First-principles data

Formula  Symmetry  System  Functional  Remark  Result
nickel disilicide  Fm$\bar{3}$m  platinum interstitial (Pt$_{i}$)  GGA-PBEsol  not checked against measurements; the real crystal may never be dilute in its defects  defect formation energy relative to the lowest-energy Pt site at the Ni-rich limit where a native defect becomes spontaneous 3.39 eV; defect formation energy relative to the lowest-energy Pt site at the Si-rich limit where a native defect becomes spontaneous 4.42 eV; formation energy above that of the most favorable Pt site, for chemical potentials at the middle of their allowed range 3.71 eV
zirconium disilicide  Cmcm  substitutional platinum on the silicon site (Pt$_{Si}$), 4c Si position, closest atom Si at 2.39 Å  RPBE  not checked against measurements  defect formation energy relative to the lowest-energy Pt site at the Zr-rich limit where a native defect becomes spontaneous 0.48 eV; defect formation energy relative to the lowest-energy Pt site at the Si-rich limit where a native defect becomes spontaneous 1.10 eV; formation energy above that of the most favorable Pt site, for chemical potentials at the middle of their allowed range 0.48 eV
trimolybdenum silicide  Pm$\bar{3}$n  substitutional platinum on the molybdenum site (Pt$_{Mo}$)  RPBE  not checked against measurements  defect formation energy relative to the lowest-energy Pt site at the Mo-rich limit where a native defect becomes spontaneous 2.66 eV; defect formation energy relative to the lowest-energy Pt site at the Si-rich limit where a native defect becomes spontaneous 0.00 eV; formation energy above that of the most favorable Pt site, for chemical potentials at the middle of their allowed range 0.93 eV
rhodium silicide  Pnma  substitutional platinum on the rhodium site (Pt$_{Rh}$)  r²SCAN  not checked against measurements  defect formation energy relative to the lowest-energy Pt site at the Rh-rich limit where a native defect becomes spontaneous 0.41 eV; defect formation energy relative to the lowest-energy Pt site at the Si-rich limit where a native defect becomes spontaneous 0.00 eV; formation energy above that of the most favorable Pt site, for chemical potentials at the middle of their allowed range 0.00 eV